{"compound": "Hg2Te3Zn", "space_group": "Cc", "method": "PBEsol", "formation enthalpy [eV atom⁻¹]": -0.23}
{"compound": "N4NbTi3", "space_group": "P4/mmm", "method": "PBE", "V/N [Å3/atom]": 9.9}
{"compound": "Lu2N4O3Si3", "space_group": "P-421m", "system": "(1 0 0) surface, slab thickness = 7.6 Å", "method": "PBE", "calculated Eg^dir [eV]": 1.261}
{"compound": "O8Ti3Zr", "space_group": "Cmmm", "system": "neutral titanium vacancy defect (site 2 of 2), vs. pure elements, 24 atoms/cell", "method": "PBE", "remark": "doubtful: it includes the strain energy of another functional's geometry", "formation energy [eV]": 14.89}
{"compound": "GaLaSb2", "space_group": "C2221", "system": "(1 1 0) surface, slab thickness = 8.5 Å", "method": "PET-OMat-S (machine-learned potential)", "surface formation energy [J/m^2]": 0.74}
{"compound": "SnC", "space_group": "P63mc", "system": "neutral Sn vacancy (site 2 of 2), 32-atom cell", "method": "PBEsol", "mean radial shift ⟨Δr⟩ of the defect's first neighbours (negative if inward) [Å]": 0.207, "largest displacement magnitude among host-lattice atoms [Å]": 0.224}
{"compound": "GePdPt", "space_group": "Cm", "system": "arsenic-for-germanium substitution (next to 4 Pd and 5 Pt), 1/9 substitution", "method": "PBEsol", "unit cell dimension a [Å]": 6.673, "unit-cell parameter b [Å]": 11.50, "length of lattice vector c [Å]": 3.519, "average bond length at the dopant site (9 nearest neighbors) [Å]": 2.554, "relative variation of the volume per atom [%]": 0.231}
{"compound": "Ir3Pt", "space_group": "P63/mmc", "method": "rVV10", "calculated energy band gap [eV]": 0.00}
{"compound": "Li2NbO6Ta", "space_group": "R3", "system": "neutral niobium vacancy defect, periodic cell with 40 atoms", "method": "LDA", "total spin moment per cell [Bohr magnetons]": 5, "largest on-site spin moment [Bohr magnetons]": 0.927}
{"compound": "GeO8Sn3", "space_group": "Immm", "method": "HSE06@PBE", "calculated largest energy gap near the Fermi level [eV]": 2.324, "calculated ε(lowest unoccupied) − ε(highest occupied) [eV]": 2.324}
{"compound": "MgZn2O3", "space_group": "P3m1", "system": "(11-20) surface, 8.2 Å film", "method": "r2SCAN+D3(BJ)-ATM", "ionization potential (IP) [eV]": 5.77}
{"compound": "Ge3N8Si3", "space_group": "Pm", "system": "bismuth-for-germanium substitution (site 1 of 3), 1/6 substitution", "method": "PBE", "remark": "doubtful", "total spin moment per cell [Bohr magnetons]": 0.499, "largest on-site spin moment [Bohr magnetons]": 0.072}
{"compound": "ScN (scandium nitride)", "system": "(110) film, slab thickness of about 10 Å", "method": "revPBE", "electron affinity [eV]": 2.38}
{"compound": "CHfN3Zr3", "space_group": "P3m1", "system": "phosphorus-for-carbon substitution, 1/4 substitution", "method": "PET-MAD-S 1.6 (machine-learned potential)", "substitutional energy [eV]": 0.92}
{"compound": "AlTaO4 (aluminum tantalate)", "space_group": "C2/m", "system": "(0 0 1) surface, slab thickness = 18.4 Å", "method": "PBEsol", "electron affinity [eV]": 3.07}
{"compound": "Al7As2InP6", "space_group": "C2", "method": "PET-MAD-S 1.6+D3(BJ) (machine-learned potential)", "formation enthalpy [eV atom⁻¹]": -0.64}
{"compound": "3C-SiC", "space_group": "F-43m", "system": "(110) surface, 9.2 Å film, hydrogen-capped", "method": "r2SCAN", "calculated Eg^dir [eV]": 2.406, "experiment": "bulk SiC (3C, F-43m): smallest direct gap = 5.8 eV (X5v-X1c critical point transition, assigned with band calculation, reflectivity)"}
{"compound": "MoNbSe8W2", "space_group": "P-6m2", "system": "neutral niobium-on-tungsten antisite, periodic cell with 36 atoms", "method": "r2SCAN+D3(BJ)", "density of states N(E) averaged over approximately EF ± 0.4 eV [states/eV per atom]": 0.314}
{"compound": "SSeW", "space_group": "Cm", "system": "sheet, 1-layer", "method": "PBE+D3(BJ)", "cleaving energy [J/m^2]": 0.55}
{"compound": "AlAs6Ga2In3", "space_group": "P3m1", "system": "tellurium-for-arsenic substitution (site 6 of 6), 1/18 substitution", "method": "PBEsol", "remark": "doubtful", "substitutional energy [eV]": 0.57}
{"compound": "RhCo", "space_group": "P-6m2", "system": "(11-20) surface, 7.9 Å film", "method": "vdW-DF-cx", "vacuum work function [eV]": 4.23}
{"compound": "wurtzite aluminum nitride", "system": "(10-10) surface, slab thickness = 16.3 Å", "method": "PBEsol", "electron affinity [eV]": 2.97, "experiment": "AlN (P63mc): electron affinity = 1.9 eV"}
{"compound": "Ge3Si2C", "space_group": "Cm", "system": "Bi substituting for Ge (next to 1 C), 1 in 18", "method": "PBEsol", "density of states N(E) averaged over approximately EF ± 0.4 eV [states/eV per atom]": 0.142}
{"compound": "1T-TaS2", "space_group": "P-3m1", "method": "LDA", "density of states N(E) averaged over approximately EF ± 0.2 eV [states/eV per atom]": 0.447, "average band velocity magnitude at EF [10⁵ m/s]": 5.811}
{"compound": "Mo4SSe7", "space_group": "Pm", "system": "antimony-for-selenium substitution (site 5 of 7), 1/14 substitution", "method": "rev-vdW-DF2", "remark": "doubtful: the moment doesn't fit the electron count, so bands are partly filled on this k-mesh", "total spin moment per cell [Bohr magnetons]": 0.864, "largest on-site spin moment [Bohr magnetons]": 0.110}
{"compound": "Al2AsP", "space_group": "Pmc21", "method": "PBEsol", "density [g/cm3]": 3.066, "average nearest-neighbor distance [Å]": 2.391, "mean As–neighbor distance (4 nearest neighbors) [Å]": 2.450, "mean P–neighbor distance (4 nearest neighbors) [Å]": 2.378}
{"compound": "N2TiZr", "space_group": "P-6m2", "system": "(11-20) surface, slab thickness = 9.1 Å", "method": "r2SCAN", "surface formation energy [J/m^2]": 2.55}
{"compound": "BaNi2P2", "space_group": "I4/mmm", "system": "(1 0 1) surface, slab thickness = 11.3 Å", "method": "PBE", "vacuum work function [eV]": 4.15}
{"compound": "Al", "space_group": "Fm-3m", "system": "(001) surface, 10.1 Å film", "method": "RPBE", "vacuum work function [eV]": 4.26, "experiment": "work function = 4.41 eV (fcc, (001) face)"}
{"compound": "BiSb3SeTe5", "space_group": "Cm", "method": "PBE+D3(BJ)", "unit cell dimension a [Å]": 19.99, "unit-cell parameter b [Å]": 4.256, "length of lattice vector c [Å]": 7.370, "density [g/cm3]": 6.892, "average nearest-neighbor distance [Å]": 3.011, "cell angle beta (conventional cell) [degrees]": 97.16}
{"compound": "AlGaIn2O6", "space_group": "Cm", "method": "SevenNet-0 (machine-learned potential)", "V/N [Å3/atom]": 12.3}
{"compound": "γ-Si3N4", "space_group": "Fd-3m", "system": "Bi substituting for Si (6-fold site), 1 in 12", "method": "PBE", "unit cell dimension a [Å]": 7.979, "average bond length at the dopant site (6 nearest neighbors) [Å]": 2.190, "relative variation of the volume per atom [%]": 7.546}